Computed values

PBE0@PBE run on pyrite-type ZnSe2 (space group Pa-3) finished: theoretical Eg = 2.30 eV
PBE0 run on Ge1 N2 O1 Si1 (space group Cc), under 2 GPa pressure finished: theoretical Eg = 5.98 eV